Computed values

At the rev-vdW-DF2 level, GeSe (I4/mmm, tetragonal) shows a DOS near EF (about ±0.2 eV) of 0.075 states/eV per atom.

According to r²SCAN+rVV10, HfZrTaS₆ (P3m1, trigonal) (at 0.5 GPa) has a DOS near EF (about ±0.2 eV) of 0.288 states/eV per atom.

At the DFT (LDA) level, Co2PdSi2 (P4/mbm) shows a DOS near EF (about ±0.2 eV) of 0.538 states/eV per atom.

According to hybrid DFT (HSE06), CaAg₆Sn₂ (P4/mmm, tetragonal) (lattice parameters set to SrAg₆Sn₂ values) has a DOS near EF (about ±0.2 eV) of 0.255 states/eV per atom.

According to DFT (r2SCAN), NiTaNb₂W₄ (C2/m, monoclinic) ((001) in-plane biaxial strain of -2%) has a DOS near EF (about ±0.2 eV) of 0.749 states/eV per atom, an elastic strain energy of 16.42 meV per atom and an average in-plane stress (tensile positive) of -8.264 GPa.

At the hybrid DFT (HSE06) level, MoAu₅ (Cmmm, orthorhombic) (lattice parameters set to MoRh₅ values) shows a DOS near EF (about ±0.2 eV) of 0.378 states/eV per atom, a spin polarization ratio near the Fermi energy of 0.90 % and a highest spin moment of any atom of 2.179 μ_B.

According to DFT (LDA), TaW₄Ru₄ (I4/mmm, tetragonal) has a DOS near EF (about ±0.2 eV) of 1.005 states/eV per atom.

At the DFT-PBEsol level, MgCu₂SnTe₄ (Amm2, orthorhombic) shows a DOS near EF (about ±0.2 eV) of 0.290 states/eV per atom.

At the DFT (r2SCAN) level, Au₃BiO₆ (Cmmm, orthorhombic) shows a DOS near EF (about ±0.2 eV) of 0.482 states/eV per atom.

At the optB88-vdW level, Hf₃Ge₂ (P4/mbm, tetragonal) ((001) in-plane biaxial strain of -3.6%) shows a DOS near EF (about ±0.2 eV) of 0.726 states/eV per atom, an elastic strain energy of 38.81 meV per atom and an average in-plane stress (tensile positive) of -9.915 GPa.

According to DFT (r2SCAN), TiF₃Cl (Pm3̄m, cubic) (remark: doubtful: the run may have ended in a false, metastable or unconverged electronic or spin state) has a DOS near EF (about ±0.2 eV) of 1.379 states/eV per atom and a spin polarization ratio near the Fermi energy of 8.09 %.

At the LAK level, infinite-layer CaCuO₂ (applied [001]–[100] shear of +1.8%) shows a DOS near EF (about ±0.2 eV) of 0.181 states/eV per atom, a mean Fermi velocity ⟨vF⟩ of 6.589 10⁵ m/s, an elastic strain energy of 0.422 meV per atom and a shearing stress of 0.649 GPa.

At the GFN1-xTB (tight binding) level, CSi₇ (P4̄m2, tetragonal) (under uniaxial strain of -1.5% in the [110] direction) shows a DOS near EF (about ±0.2 eV) of 0.042 states/eV per atom, an elastic strain energy of 1.392 meV per atom and a stress along the uniaxial loading direction (positive for tension) of -1.520 GPa.

According to DFT-PBEsol, Li₅IrO₄ (C2/m, monoclinic) has a DOS near EF (about ±0.2 eV) of 0.438 states/eV per atom and a spin polarization ratio near the Fermi energy of -98.33 %.

According to r²SCAN+rVV10, Ir₄Zn₃Sn (I4/mmm, tetragonal) has a DOS near EF (about ±0.2 eV) of 0.236 states/eV per atom.

At the DFT-PBEsol level, NiCuAl₂ (P4/mmm, tetragonal) ((001) in-plane biaxial strain of -1%) shows a DOS near EF (about ±0.2 eV) of 0.227 states/eV per atom, a mean Fermi velocity ⟨vF⟩ of 8.959 10⁵ m/s and an elastic strain energy of 1.403 meV per atom.

According to PBEsol+SOC, CoPd₄Zn (P4/mmm, tetragonal) has a DOS near EF (about ±0.2 eV) of 0.789 states/eV per atom, a highest spin moment of any atom of 2.026 μ_B and a maximum absolute m_orb over all atomic sites of 0.104 μ_B.

At the r²SCAN+rVV10 level, NbMnNi₂ (I4/mmm, tetragonal) shows a DOS near EF (about ±0.2 eV) of 0.634 states/eV per atom, a mean Fermi velocity ⟨vF⟩ of 3.955 10⁵ m/s, a spin polarization ratio near the Fermi energy of -51.53 % and a highest spin moment of any atom of 2.987 μ_B.

According to DFT-PBEsol, CaCoZn₃ (Pm3̄m, cubic) has a DOS near EF (about ±0.2 eV) of 0.441 states/eV per atom.

At the DFT-PBEsol level, TiPt₂Al (P4/mmm, tetragonal) ((001) in-plane biaxial strain of -1%) shows a DOS near EF (about ±0.2 eV) of 0.607 states/eV per atom, a mean Fermi velocity ⟨vF⟩ of 3.951 10⁵ m/s, an elastic strain energy of 1.713 meV per atom and an average in-plane stress (tensile positive) of -2.013 GPa.

According to DFT-PBEsol, Mo₅Fe₃Ni₂ (Cm, monoclinic) (at 10 GPa) has a DOS near EF (about ±0.2 eV) of 1.029 states/eV per atom, a spin polarization ratio near the Fermi energy of -6.02 % and a highest spin moment of any atom of 0.844 μ_B.

According to rMS-RPBEl, TaZn₇ (Fm3̄m, cubic) has a DOS near EF (about ±0.2 eV) of 0.274 states/eV per atom.

According to r²SCAN+rVV10, Fe₃Al₄ (I4/mmm, tetragonal) has a DOS near EF (about ±0.2 eV) of 0.592 states/eV per atom, a spin polarization ratio near the Fermi energy of -39.76 % and a highest spin moment of any atom of 2.451 μ_B.

At the vdW-DF-cx level, SrMg6Al2 (P4/mmm) (+1.5% biaxial strain in the (001) plane, other dimensions held) (remark: doubtful) shows a DOS near EF (about ±0.2 eV) of 0.393 states/eV per atom.